First-principles data

With GGA-PBE, we obtain for vacancy-ordered double perovskite Cs2PbCl6 a B0 of 8 GPa.
With GGA-PBE, we obtain for Cs3TaO8 in I-42m (+3% biaxial strain in the (110) plane, other dimensions held) a calculated VBM–CBM gap of 3.1 eV.
With GGA-PBE, we obtain for VWO5 in I4mm (remark: doubtful: it includes the strain energy of another functional's geometry) a ΔHf of -2.1 eV per atom.
Calculations on a two-dimensional (2D) nanosheet of GeSe with r²SCAN (remark: doubtful) yield an electron affinity χ of 3.7 eV.
With GGA-PBE, we obtain for BaPbTi2O6 in Pmm2 (remark: doubtful) an effective mass of electrons of 0.70 m_0.
Calculations on Ti2HfCN2 in Imm2 (under uniaxial strain of -0.5% in the [100] direction) with GGA-PBE yield a DOS within ~0.2 eV of EF of 0.361 states/eV per atom.
With DFT-LDA, we obtain for Li2CuSn in F-43m (on the lattice of Li2AuSn) a DOS within ~0.2 eV of EF of 0.282 states/eV per atom and a mean carrier speed at the Fermi energy of 9.409 10⁵ m/s.
Calculations on ZrTi6PtSi8 in Pm with rSCAN yield a DOS within ~0.4 eV of EF of 0.486 states/eV per atom.
Calculations on a two-dimensional (2D) nanosheet of ordered Hf0.5Zr0.25Ti0.25NBr (both in-plane lattice constants changed by +2.25%) with HSE (remark: doubtful) yield an electron affinity χ of 4.9 eV.
Calculations on Ge4SSe7 in C2 with r²SCAN yield a distance from sulfur to the closest atom in its first coordination shell of 2.244 Å and a longest S bond length in the first coordination shell of 2.244 Å.
Calculations on InGa3Al2P6 in Cm (biaxially strained by +2.4% in the (100) plane) with PET-OMAD-S (machine-learned potential) yield an E_strained − E_unstrained of 12.30 meV/atom and a half-trace of the in-plane stress tensor (compression negative) of 3.725 GPa.
Calculations on ordered Hg0.5Zn0.5Se in R3m (biaxially strained by +2% in the (0001) plane) with PBEsol+D3(BJ) (remark: doubtful: the gap is so narrow that the bands may be crossed or inverted) yield a calculated direct gap Eg,dir of 0.081 eV.